According to r²SCAN, ScTiCo2 [P4/mmm] has a near-Fermi-level density of states (DOS, window half-width ≈ 0.2 eV) of 0.377 states/eV per atom, a Fermi velocity averaged over the Fermi surface of 5.028 10⁵ m/s, a spin polarization around the Fermi energy of 62.27 % and a maximum spin magnetic moment on a single atom of 1.234 μ_B.
At the MACE-MPA-0 (machine-learned potential) level, tetragonal Zr2MnIr2CuAl2 [P-4m2] shows a lowest q = 0 optical phonon frequency ν_opt (minus sign if imaginary) of 56.26 1/cm.
According to r2SCAN+D3(BJ), V3TeSe [Cmcm] has a calculated band-gap energy of 0.0 eV.
According to MACE-MPA-0 (machine-learned potential), orthorhombic Mn2Ni5Si [Pbam] (remark: without LO-TO splitting) has a highest-frequency Γ mode without LO–TO splitting of 347 1/cm.
According to GGA-PBEsol, tetragonal Nb4CrCuB4 [P4/m] has a near-Fermi-level density of states (DOS, window half-width ≈ 0.2 eV) of 0.243 states/eV per atom.
According to MACE-MPA-0 (machine-learned potential), tetragonal Mo2IrGe2 [P4/mbm] has a lowest q = 0 optical phonon frequency ν_opt (minus sign if imaginary) of -46.89 1/cm.
At the GGA-PBEsol level, rhombohedral AuAlS2 [R3m] shows a hole effective mass (harmonic mean over directions) of 0.610 m_e and a median photon energy hν for optical transitions of 4.468 eV.
According to GGA-PBEsol, rhombohedral FeCo5Pd [R3m] (uniaxially strained by -0.8% along [11-20]) has a near-Fermi-level density of states (DOS, window half-width ≈ 0.2 eV) of 1.070 states/eV per atom, a spin polarization around the Fermi energy of -64.80 %, a maximum spin magnetic moment on a single atom of 2.441 μ_B, a strain energy Es of 0.616 meV atom⁻¹ and a uniaxial normal stress (compression negative) of -2.199 GPa.
At the r²SCAN level, tetragonal Pd4Cu3Ge [I4/mmm] (biaxially strained by +2.4% in the (001) plane) shows a near-Fermi-level density of states (DOS, window half-width ≈ 0.2 eV) of 0.315 states/eV per atom, a strain energy Es of 8.620 meV atom⁻¹ and a mean in-plane stress σ∥ (positive = tensile) of 4.421 GPa.
At the HSE level, WRu [Pm-3m] shows an average volume per atom of 15 Å3/atom.
According to PET-OMat-S (machine-learned potential), tetragonal Mn4Co2SnSi [P-4m2] has a lowest q = 0 optical phonon frequency ν_opt (minus sign if imaginary) of 132.9 1/cm.
According to PET-OMat-S (machine-learned potential), TiNbCo2Cu [P42/mnm] has a Hill shear modulus of 54.39 GPa, an E_Hill of 147.2 GPa, a highest phonon frequency at q = 0 for the cell used in the calculation of 291.9 1/cm, an energy per atom referenced to the Pmc21 atomic arrangement of -3.394 meV atom⁻¹, a Poisson's ratio (Hill) of 0.354 and a longitudinal acoustic velocity (polycrystalline average) of 5.564 km/s.